Computed values

When P in dilute solid solution in Ru2CaGe2 (I4/mmm) is calculated with r²SCAN (remark: it replaces Ge; with a chemical potential of -1.0 eV for the replaced atom), the dissolution energy from the elemental solute is -2.40 eV. When the (001) surface plane of Fe4ZrP2 (P4_2/mnm) (Fe4ZrP2 termination above Fe4ZrP2) is calculated with r²SCAN, the Zr surface-atom displacement along the outward normal, referenced to the slab center is -0.25 Å, the Fe surface-atom displacement along the outward normal, referenced to the slab center is -0.06 Å and the P surface-atom displacement along the outward normal, referenced to the slab center is 0.13 Å. We ran r2SCAN+U+rVV10 on the (011) surface of MnMo2F12 (P-1) (ending in F over F and F) and found that its E − E_VBM of occupied surface states is 0.57 eV and its tensile surface stress τ averaged over in-plane directions is 0.2 N/m. We ran HSE on the Ca-La pair (Ca_Zr–La_Zr) in monoclinic ZrO2 (P2_1/c) (remark: the host may rearrange around Ca_Zr–La_Zr(+2); the host may rearrange around Ca_Zr–La_Zr(0)) and found that its transition level (2+/0) above Ev is 0.35 eV and its transition level (2+/0) below Ec is 4.86 eV.